First-principles data

crystal; space group; case; theory; remark; isotropic ¹³C hyperfine coupling constant [MHz]; axial component b of the carbon-13 hyperfine tensor (A∥ = a + 2b) [MHz]
4H-SiC; P63mc; Cu on Si's site, 4H polytype, charge 0, spin 3/2, on the hexagonal site of Si, about C3v symmetry, nucleus: C with 3 Si at 1.86 Å and 1 Cu at 2.02 Å, 2.02 Å from the atom with the most spin; r²SCAN on HSE06 geometries; in a test radical the isotropic part was over 25% off the all-electron value; 26.3; 10.7